DFT results

crystal, space group, method, resistivity ρ at 300 K [μΩ-cm]
NPdTi₂, "R3̄m, rhombohedral", DFT (PBEsol), 23.4
MoZr, "P4/nmm, tetragonal", r2SCAN meta-GGA, 25.8
CaGa₆Pt, "P4/mmm, tetragonal", DFT (PBEsol), 18.9
AgGaSc, "Imm2, orthorhombic", r2SCAN meta-GGA, 23.3